Calculated properties

We ran SOGGA on Sc2NiAg (space group P4/mmm) and found that its formation energy from the elements is -0.37 eV atom⁻¹.

We ran LDA on Ir2Si (space group P-62m) and found that its DOS within ~0.2 eV of EF is 0.865 states/eV per atom.

We ran HSE06 on AgGa2Al5 (space group Fmmm) and found that its DOS within ~0.2 eV of EF is 0.290 states/eV per atom.

We ran LDA on LaIrCuZn (space group R3m) (on the lattice of SrIrCuZn) and found that its calculated band-gap energy is 0.00 eV.

We ran BEEF-vdW on Ta2PtPd (space group Cmmm) (+1.5% biaxial strain in the (001) plane) (remark: doubtful) and found that its strain energy Es is 10.00 meV/atom.

We ran HSE06 on Cs3TaO2S2 (space group Imm2) and found that its calculated band-gap energy is 4.01 eV.

When rutile vanadium dioxide (space group P42/mnm) (on the lattice of CrO2) is calculated with r2SCAN, the DOS within ~0.2 eV of EF is 0.481 states/eV per atom, the near-EF spin polarization is 100 % and the largest single-site spin moment (m_max) is 0.945 μ_B.

When CsKRbLaI6 (space group R3) is calculated with r2SCAN, the atomic volume is 55.0 Å3/atom.

We ran HSE06 on La2Rh3Ge (space group R-3m) (-4.5% biaxial strain in the (0001) plane) and found that its lowest zone-center optical phonon frequency (negative if imaginary) is 70.19 1/cm.

We ran PBEsol on KSbS2 (space group C2/c) (+1.5% uniaxial strain along [010]) and found that its atomic volume is 28.9 Å3/atom.

We ran LDA on InB3Sb2As2 (space group Amm2) and found that its calculated band-gap energy is 0.00 eV.

When VNi2Si3 (space group P-4m2) is calculated with r2SCAN, the a-axis length is 3.785 Å, the cell parameter along the c axis is 5.533 Å, the theoretical density is 5.293 g/cm^3 and the mean nearest-neighbour (NN) spacing is 2.337 Å.